Compound & Case & Theory & Remark & Sublimation enthalpy ΔH$_{sub}$ at 298 K [kJ mol⁻¹] \\
\hline
sublimation 1/2 Mn2(C4H14NSi2)4(s) → MnC8H28N2Si4(g) (C4H14NSi2 has SMILES C[SiH](C)[N-][SiH](C)C) & molecular crystal, sp. gr. P-1, Z(primitive) = 1 & r²SCAN+rVV10//rev-vdW-DF2 & the same calculation in rev-vdW-DF2 missed its lab check on differences between like compounds; the crystal's bond lengths may be wrong, to judge by measurements & 179.7 \\
solid Cu(C7H11N2)(C6H12) (C7H11N2 has SMILES CC([NH-])=CC1=NCCC1, C6H12 has SMILES C=CC(C)(C)C) & molecular crystal, space group P212121, 4 formula units per primitive cell & r²SCAN-D4//rev-vdW-DF2 & the same calculation in rev-vdW-DF2 missed its lab check on differences between like compounds & 101.7 \\